First-principles data

- HF with trifluoroacetic acid, 260 °C, 10000 Pa: B3LYP-D3(BJ) (remark: the pressure is the additive's, beside 1,000 Pa of HF) helper's saddle energy on nitride -0.46 eV, helper's saddle energy on oxide 0.26 eV